Simulation summary

Task: estimate the PET-OMat-S (machine-learned potential) result for orthorhombic ordered Ge₀.₅Si₀.₅O₂ [Cmmm, orthorhombic] (biaxially strained by +2% in the (001) plane, cell otherwise fixed).
Answer: lowest ω_opt(Γ) (< 0 if imaginary) 192.7 cm⁻¹

Q: What does bond-order (force field) give for rhombohedral ordered Cd₀.₅Zn₀.₅Te [R3m, rhombohedral] (-2% biaxial strain parallel to (0001)) (remark: without LO-TO splitting)?
A: The top zone-centre optical mode is 233 cm⁻¹.